DFT results

Within RPBE on r2SCAN+rVV10 geometries, one Ru atom on free-standing monolayer 1H-MoS2 with O in place of one S of the upper face (remark: not checked against measurements; assumes that the spin changes freely) is found to have a permeation barrier through the sheet from the upper side, relative to the adsorption site where the atom lands of 3.00 eV and a through-layer migration barrier for an atom landing on the lower face, relative to its landing site of 3.46 eV. one Ta atom on free-standing monolayer 1H-WS2 with a vacancy of one W and three of its S neighbours (cut from the upper face) was studied in HSE06+rVV10 on r2SCAN+rVV10 geometries (remark: not checked against measurements; leaving the opening costs more), where its permeation barrier through the sheet from the upper side, relative to the adsorption site where the atom lands equals 0.05 eV and its through-layer migration barrier for an atom landing on the lower face, relative to its landing site equals 0.99 eV.